Computed values

r²SCAN+rVV10 gives ZnSnAs<sub>2</sub> (space group R3m) a R at λ = 450 nm of 36 %, a R at λ = 550 nm of 37 %, a R at λ = 633 nm of 37 % and a R at λ = 650 nm of 37 %. r²SCAN+rVV10 predicts that C₁₀H₁₈AgN₃O₆ (space group P1̄) has a nearest-neighbour bond length d(O–H) of 0.97 angstrom, a nearest-neighbour bond length d(N–H) of 1.02 angstrom, a nearest-neighbour bond length d(C–H) of 1.08 angstrom, a nearest-neighbour bond length d(O–N) of 1.23 angstrom, a nearest-neighbour bond length d(C–O) of 1.25 angstrom and a C–C nearest-neighbor distance of 1.38 angstrom. r2SCAN predicts that Hf<sub>4</sub>AuC<sub>2</sub>Sb (space group P-6m2) has a volume per atom of 16.8 Å³/atom. r²SCAN+rVV10 gives C<sub>11</sub>H<sub>15</sub>FN<sub>2</sub>O<sub>5</sub> (space group C2) a nearest-neighbour bond length d(H–O) of 0.98 angstrom, a nearest-neighbour bond length d(H–N) of 1.03 angstrom, a nearest-neighbour bond length d(C–H) of 1.08 angstrom, a nearest-neighbour bond length d(C–O) of 1.22 angstrom, a nearest-neighbour bond length d(C–F) of 1.34 angstrom and a nearest-neighbour bond length d(C–N) of 1.37 angstrom. r2SCAN gives CaO3 (space group Aea2) a stiffness matrix element C<sub>11</sub> of 97.3 GPa, a stiffness matrix element C<sub>12</sub> of 81.8 GPa, a stiffness matrix element C<sub>13</sub> of 54.6 GPa, a stiffness matrix element C<sub>22</sub> of 128 GPa, a stiffness matrix element C<sub>23</sub> of 67.2 GPa and a stiffness matrix element C<sub>33</sub> of 114 GPa. r2SCAN gives RbOsSbO6 (space group Imma) a formation energy per atom of -1.46 eV/atom. r²SCAN+U predicts that Ag<sub>2</sub>CuP<sub>4</sub>O<sub>12</sub> (space group C2/c) has a calculated bandgap energy of 1.46 eV. r²SCAN+U predicts that In2AlMoO6 (space group R3) has a mean Mo spin moment together with the spin it induces in its surroundings of 3 μB. r2SCAN gives SrZnIn (space group Pnma) a N(E<sub>F</sub>) of 0.56 per eV per atom. r2SCAN predicts that the 99Ru Mössbauer spectrum of ZrNb2Ru3 (space group Cmmm) has a mean isomer shift δ with respect to metallic ruthenium of 0.00 mm/s. r²SCAN+U gives BaSrMo<sub>2</sub>O<sub>6</sub> (space group I4/mmm) a mean Ba Bader volume of 20.7 Å³, a mean Sr Bader volume of 16.6 Å³, a mean Mo Bader volume of 10.2 Å³ and a mean O Bader volume of 12.5 Å³. HSE06 predicts that Pb<sub>2</sub>CdSnCl<sub>8</sub> (space group P2/m) has a calculated smallest direct gap of 3.75 eV, a calculated band gap including spin-orbit coupling of 3.15 eV and a calculated lowest direct energy gap with spin–orbit effects of 3.42 eV. r2SCAN gives Sc<sub>3</sub>TaN<sub>4</sub> (space group Cmmm) a R at λ = 450 nm of 13 %, a R at λ = 550 nm of 47 %, a R at λ = 633 nm of 74 % and a R at λ = 650 nm of 77 %. r2SCAN predicts that Sc<sub>2</sub>PdCu<sub>2</sub> (space group P4/mbm) has a size of the Pd NMR quadrupolar coupling C<sub>Q</sub> of 139 MHz, a max. NQR freq. (Pd) of 41.7 MHz, a V<sub>zz</sub>(Cu) of 4.84 ×10²¹ V/m², an electric field gradient asymmetry η at the copper nucleus of 0.46, a size of the Cu NMR quadrupolar coupling C<sub>Q</sub> of 25.8 MHz and a max. NQR freq. (Cu) of 13.3 MHz. r2SCAN predicts that HfAgZn11 (space group C2/m) has an intraband plasma frequency of 5.19 eV, an rms band velocity at the Fermi level of 8.61 ×10⁵ m/s, a ρ·λ of 16.8 ×10⁻¹⁶ Ω m², an ω<sub>p</sub>,min of 4.40 eV, a ħω_p (max) of 6.24 eV and a resistivity scaling figure of merit ρλ for the best axis of 11.7 ×10⁻¹⁶ Ω m². r²SCAN+rVV10 shifted to the HSE06 gap predicts that RbPu<sub>2</sub>Br<sub>7</sub> (space group Cmmm) has a refractive index n<sub>a</sub> at 589 nm of 1.84, a n (E ∥ b, λ = 589 nm) of 1.87 and a refractive index for 589 nm light polarised parallel to the c-axis of 1.80. r2SCAN gives La<sub>3</sub>Ag<sub>2</sub>Au<sub>9</sub> (space group Immm) a real part of the dielectric function at 633 nm of -6.4 and an imaginary relative permittivity (2nk) at 633 nm of 12. r²SCAN+rVV10 gives Sr<sub>3</sub>Ce<sub>2</sub>ZrAs<sub>6</sub> (space group C2/m) a formation energy per atom of -1.47 eV/atom. r²SCAN+rVV10 predicts that FrMgI<sub>3</sub> (space group P6<sub>3</sub>/mmc) has a m<sub>e</sub>* of 0.46 m₀. r²SCAN+rVV10 gives C<sub>8</sub>H<sub>22</sub>Al<sub>2</sub>F<sub>2</sub>N<sub>2</sub>O<sub>8</sub>P<sub>2</sub> (space group P-1) a mean net atomic charge of F from Bader analysis of -0.89 e. r²SCAN+U gives Rb<sub>2</sub>NaMoF<sub>6</sub> (space group Fm-3m) a band gap pressure coefficient of 77.9 meV/GPa, a calculated volume deformation potential of the band gap a<sub>V</sub> of -3.58 eV, a calculated hydrostatic deformation potential of the lowest direct gap (dE/d ln V) of -4.12 eV, a slope of ln(magnetic moment) vs. ln(volume) of 0.01 and a bulk modulus of 46.0 GPa. r2SCAN gives TiPd<sub>2</sub>Au<sub>2</sub> (space group C2/m) a bulk modulus B<sub>0</sub> of 177 GPa. r2SCAN predicts that LuAlO3 (space group Imma) has a G of 108 GPa, a Young's modulus of 277 GPa, a lateral contraction ratio ν of 0.28, a density of 8.37 g/cm^3, a bulk modulus of 207 GPa and a universal anisotropy index (5G_V/G<sub>R</sub> + K<sub>V</sub>/K<sub>R</sub> − 6) of 0.42. Experiment gives LuAlO3 (perovskite, Pnma) a density of 8.34 g/cm³ (single crystal). r2SCAN predicts that KCe<sub>2</sub>N<sub>3</sub> (space group P6<sub>3</sub>/mmc) has an E above hull of 0.0 meV/atom, a cohesive energy (E<sub>coh</sub>) of 5.14 eV/atom and a density of 5.69 g/cm^3.